DFT-r2SCAN run on D022 titanium trialuminide (I4/mmm) finished: lattice constant a = 11.47 Å, lattice constant c = 8.557 Å [measured: a = 3.854, c = 8.584 Å (DO22, powder diffraction)]